## Tl2Fe(CO3)2 (space group C2/m)
r2SCAN+U+rVV10 results
carbon 2p occupation number per atom: 1.4
barycentre of the filled part of the C 2p band referenced to the valence band edge Ev: -7.69 eV
oxygen 2p occupation number per atom: 4.8
barycentre of the filled part of the O 2p band referenced to the valence band edge Ev: -4.77 eV

## NH4InI4 (space group No. 88)
r2SCAN+rVV10 results
indium 5p occupation number per atom: 1.6
barycentre of the filled part of the In 5p band referenced to the valence band edge Ev: -4.71 eV
iodine 5p occupation number per atom: 5.3
barycentre of the filled part of the I 5p band referenced to the valence band edge Ev: -1.20 eV

## Ca4GaSn (space group No. 15)
r²SCAN results
tin 5p occupation number per atom: 4.4
band center ε_5p − EF of occupied Sn states: -1.73 eV

## InSbSe (space group No. 8)
r2SCAN+rVV10 results
indium 5s occupation number per atom: 1.1
barycentre of the filled part of the In 5s band referenced to the valence band edge Ev: -5.61 eV
indium 5p occupation number per atom: 1.6
antimony 5s occupation number per atom: 1.7
barycentre of the filled part of the Sb 5s band referenced to the valence band edge Ev: -8.90 eV
antimony 5p occupation number per atom: 3.2

## Y2FeIr4P3 (space group No. 115)
r²SCAN results
phosphorus 3p occupation number per atom: 3.6
band center ε_3p − EF of occupied P states: -5.62 eV

## Ti2Mo2Rh (space group I4/mmm)
r²SCAN results
titanium 3d occupation number per atom: 2.8
band center ε_3d − EF of occupied Ti states: -2.27 eV
molybdenum 4d occupation number per atom: 5.3
band center ε_4d − EF of occupied Mo states: -2.47 eV
rhodium 4d occupation number per atom: 8.3
band center ε_4d − EF of occupied Rh states: -3.46 eV

## NaBaPaO4 (space group Imma)
r²SCAN results
barium 5p occupation number per atom: 5.9
barycentre of the filled part of the Ba 5p band referenced to the valence band edge Ev: -10.60 eV
protactinium 6d occupation number per atom: 1.7
barycentre of the filled part of the Pa 6d band referenced to the valence band edge Ev: -2.53 eV
protactinium 5f occupation number per atom: 1.5
barycentre of the filled part of the Pa 5f band referenced to the valence band edge Ev: -1.21 eV

## BaCu6As2 (space group No. 123)
r²SCAN results
arsenic 4p occupation number per atom: 4.4
band center ε_4p − EF of occupied As states: -3.27 eV